AgLi5H4At2 (space group #21) was studied in r²SCAN+D3(BJ)-ATM, where its harmonic average of the effective mass of holes over crystal directions equals 0.464 m_e.